DFT results

Formula & Symmetry & Case & Functional & Remark & Result \\
\hline
ferroelectric LiTaO3 & R3c & Ba on Li's site, in the growth that favours it most, with chemical potentials relative to the elements of -2.61 eV for Ba and -1.27 eV for Li & r2SCAN with HSE06 band edges & not converged with the cell's size; not checked against measurements & formation energy (charge +1, Fermi level at VBM) -1.23 eV; defect formation enthalpy with the Fermi energy at midgap 1.48 eV \\
cubic lanthanum oxide & - & palladium at an interstitial site, using elemental reference phases for the atomic chemical potentials & hybrid DFT (HSE06) & a lower state may be missing; the guest may have taken a host atom's site; a hybrid suits this metal reservoir poorly; not checked against measurements & formation energy (charge -2, Fermi level at VBM) 10.47 eV \\